First-principles data

When Fe5Pt4Pd (space group Pmmm) is calculated with MS1 (remark: doubtful: it includes the strain energy of another functional's geometry), the enthalpy of formation is -0.31 eV per atom.
When Cd₃Se₂Te (space group P3m1) is calculated with hybrid DFT (HSE06), the enthalpy of formation is -0.68 eV per atom.
When AlP₂N₃ (space group P3̄m1) is calculated with PET-OMat-S (machine-learned potential) (remark: doubtful: it includes the strain energy of another functional's geometry), the enthalpy of formation is 0.03 eV per atom.
When HfMo₂VN₄ (space group Cm) is calculated with hybrid DFT (HSE06) (remark: doubtful: it includes the strain energy of another functional's geometry), the enthalpy of formation is -0.77 eV per atom.
When K3AgH4 (space group Imm2) is calculated with DFT-PBEsol, the enthalpy of formation is -0.13 eV per atom.
When LiAgAuTaTe₄ (space group P222) is calculated with GAM (remark: doubtful: it includes the strain energy of another functional's geometry), the enthalpy of formation is -0.19 eV per atom.
When Sn₃Te₄ (space group P2₁/c) is calculated with MS0 (remark: doubtful: it includes the strain energy of another functional's geometry), the enthalpy of formation is -0.13 eV per atom.
When Ga₄Se₃S₂ (space group C2/m) is calculated with PET-OMat-S (machine-learned potential), the enthalpy of formation is -0.43 eV per atom.
We ran DFT-PBEsol on V₄N (space group Pm3̄m) and found that its enthalpy of formation is -0.55 eV per atom.
When Cu2HgPbS2Te2 (space group Fmm2) is calculated with SG4, the enthalpy of formation is -0.07 eV per atom.
We ran MS2 on CrPt2In (space group P4/mmm) (remark: doubtful: it includes the strain energy of another functional's geometry) and found that its enthalpy of formation is -0.36 eV per atom.
We ran hybrid DFT (HSE06) on Na₃VTe₄ (space group R3m) and found that its enthalpy of formation is -0.67 eV per atom.
We ran MS1 on Co₂NbGe₂ (space group P4/mbm) (remark: doubtful: it includes the strain energy of another functional's geometry) and found that its enthalpy of formation is -0.20 eV per atom.
We ran r2SCAN+rVV10 on RbGeO (space group I4/mmm) and found that its enthalpy of formation is -0.94 eV per atom.
We ran DFT-PBEsol on CdPt2Al (space group P4/mmm) and found that its enthalpy of formation is -0.74 eV per atom.
When La₂Ru₃CoZn₄ (space group P4̄m2) is calculated with DFT-PBEsol, the enthalpy of formation is 0.02 eV per atom.
When Mg₄Pb₃S₆Se (space group R3m) is calculated with vdW-DF3-opt1, the enthalpy of formation is -1.01 eV per atom.
When Hf2Zr4FeSn2 (space group Amm2) is calculated with DFT-PBEsol, the enthalpy of formation is -0.41 eV per atom.
We ran DFT (LDA) on MgZn₇O₈ (space group Cm) (remark: doubtful: it includes the strain energy of another functional's geometry) and found that its enthalpy of formation is -1.78 eV per atom.
When WTaTe₄ (space group Cmm2) is calculated with vdW-DF (remark: doubtful: it includes the strain energy of another functional's geometry), the enthalpy of formation is -0.02 eV per atom.
When Ta2MoWCo8 (space group P-4m2) is calculated with DFT-PBEsol, the enthalpy of formation is -0.13 eV per atom.
We ran WC on SrNiPdSi (space group P6̄m2) and found that its enthalpy of formation is -0.61 eV per atom.
We ran optB88-vdW on Pd₂GaPb₃ (space group Fmm2) (remark: doubtful: it includes the strain energy of another functional's geometry) and found that its enthalpy of formation is -0.19 eV per atom.
We ran PET-OMat-S (machine-learned potential) on Ti2Tl3 (space group Fdd2) and found that its enthalpy of formation is 0.22 eV per atom.